Calculated properties

With harmonic transition-state theory on optB88-vdW//rev-vdW-DF2, we obtain for CH3CHCHC(CH3)O(a) → CH3CCHC(CH3)O(a) + H(a) on CoSi(100)-Co/Si (remark: the same calculation in rev-vdW-DF2 missed its lab check on barriers) a log10 of the forward rate constant in s⁻¹ (200 °C) of 4.0, a log10 of the forward rate constant in s⁻¹ (300 °C) of 5.7, a log10 of the forward rate constant in s⁻¹ (400 °C) of 7.0, a log10 of the backward rate constant in s⁻¹ (300 °C, per site at unit coverages) of 11.2 and a log10 of the reaction probability per collision from the gas (300 °C) of 0.0.
With rev-vdW-DF2, we obtain for CHOH adsorbed on Al/Rh-terminated RhAl(110) (remark: this method missed its lab check) a formation energy (against CH4(g), H2O(g) and H2(g)) of 1.62 eV.
With scalar-relativistic MP2, we obtain for an isolated neutral S–Re atom pair (lowest state found, impact parameter b = 0, vs. E_cm) (remark: not checked against measurements) a distance of closest approach (at 300 eV) of 0.818 Å, a distance of closest approach (at 1000 eV) of 0.583 Å and a distance of closest approach (at 3000 eV) of 0.4121 Å.
Calculations on a Zn atom (bonded to 4 O at 1.92 to 2.01 Å) in non-crystalline Ga-Zn oxide of metal composition Ga:Zn = 1:5 (quenched structure 1, no defects) with r²SCAN with semicore states (remark: such values missed their lab check; a learned potential made the glass; the sign means little, as η is near 1) yield a quadrupole coupling C_Q of ⁶⁷Zn of -15.5 MHz.
Calculations on gaseous SiH3(NSi2H6) (name: trisilylamine (TSA)) with PBE0-D3(BJ)//ωB97X-D3(BJ) (remark: not checked against measurements; the ion is at best metastable) yield an adiabatic electron affinity of -0.54 eV and an anion vertical detachment energy of 1.14 eV.
With r²SCAN+rVV10, we obtain for rutile TiO2 with 2 Al for Ti and 2 Cl for O in 8 formula units (lowest arrangement found, stress-free, space group Cm, the ideal rutile cell's axes a ≤ b) (remark: this method missed its lab check; the cell is polar, so this may be a frozen ferroelectric's response; undoped rutile TiO2 comes out much too soft) a soft-mode frequency along a of 284 cm-1, a soft-mode frequency along b of 284 cm-1, a soft-mode frequency along c of 165 cm-1, a soft-mode share of the ionic permittivity along a of 0.14, a soft-mode share of the ionic permittivity along b of 0.14 and a soft-mode share of the ionic permittivity along c of 0.24.
Calculations on a complex of N on the O site and a vacancy on the O sublattice (NO–VO) in InGaZnO4 in P2/m (ordered-cation model, O site with local environment Ga×2, Zn×2, mean 1.99 Å, and O site with local environment Ga×2, Zn×2, mean 2.03 Å, N↑ − N↓ equivalent to 1 μB at q = 0 and 0 μB at q = -1) with HISS (remark: one charge is never the lowest (negative U); from an extrapolated curve; such barriers missed their lab check, and real ones can be far lower) yield a classical capture barrier from the configuration-coordinate curves (hole capture at charge -1) of 1.16 eV.
Calculations on RhF* → Rh* + F* on I-precovered Rh(111) (4.0 I/nm²) (periodic surface cell of 1.01 square nanometres) with RPBE//rev-vdW-DF2 (remark: this method puts whole depositions too far uphill) yield a reaction energy (each species adsorbed separately) of 0.28 eV.